First-principles data

At the DFT (PBEsol) level, Fe3Ni(010) surface (space group #65) (7.8 Å thick) shows a magnetic moment per atom of 2.11 Bohr magnetons per atom.
According to DFT (PBE), the (11-20) face of strontium cerium oxide (SrCeO3) (space group #156) (9.6 Å thick) has a calculated E_gap of 1.81 eV.
At the DFT (PBEsol) level, the (110) surface of YVO4 (space group I41/amd) (7.5 Å film) shows a γ_surf of 0.82 J m-2.
According to DFT (PBE), L10 FeNi(110) surface (8.7 Å thick) has a γ_surf of 2.37 J m-2.
At the PW91 level, the (100) face of lithium aluminum tetrabromide (LiAlBr4) (space group #65) (8.4 Å thick) shows an ionization potential of 6.18 eV.
According to DFT (PBEsol), InBP2(11-20) surface (space group #160) (7.3 Å thick) has an average nearest-neighbor distance ⟨dNN⟩ of 2.082 Å, a separation of the film's two opposite outermost atomic planes of 6.534 Å and a shortest interatomic contact of 1.916 Å.
According to DFT-LDA, Sb2Cl3I3 (space group #157) has a mean atomic volume of 32.8 Å^3/atom.
At the DFT (r2SCAN) level, PtAgCuZn (space group Pmm2) shows a mean atomic volume of 14.4 Å^3/atom.